Computed values

H-terminated Si(001)-(2×1) stepped surface whose SB step edges are rebonded, reaction Si2H6(g) + H* → Si2H5* + H2(g) (exchange with a surface group; the molecule's Si atom gives one of its own H atoms to the leaving group, and takes the surface's) at a surface Si atom that is rebonded to a step, 4.73 nm² cell
functional: r2SCAN+rVV10
difference in zero-point energy between the transition state and the adsorbed state: -0.11 eV
ZPE(TS) − ZPE(separated reactants): -0.08 eV
zero-point vibrational contribution to ΔE_ads in the pre-reaction state: 0.03 eV
ΔE_ZPE of the overall reaction, from separated reactants to separated products: -0.11 eV

amorphous InGaZnO4 of low density (4.75 g/cm³), O atom (bonded to 1 In, 1 Ga and 1 Zn at 1.82 to 2.20 Å), defect-free, quenched sample 6
functional: DFT-r2SCAN
remark: such values missed their lab check; a learned potential made the glass
C_Q (e²qQ/h) of ¹⁷O: 5.74 MHz
EFG asymmetry parameter η: 0.61